DFT results

## a free-standing (-111) film of 6 cation layers cut from monoclinic (P21/c) ZrO2, bare, doped with 2 Ga for Zr and 1 O vacancy per 44 Å² cell, dopants in the second cation layer
LDA on r2SCAN+rVV10 geometries results
remark: the same calculation in r2SCAN+rVV10 missed its lab check
Ga segregation energy from the middle of the slab, negative values favourable: -0.293 eV per Ga